Calculated properties

crystal; symmetry; case; method; remark; typical distance from Al to the nearest Al [Å]; typical distance from Al to the nearest Ru [Å]; typical distance from Ru to the nearest Ru [Å]
AlRu; Pm-3m, #221; randomly located aluminum vacancy defects (V_Al), 24% of Al sites or 11.8 defects per 100 total sites, initial magnetic moments parallel; PBEsol; relaxed without spin; 2.80; 2.50; 2.64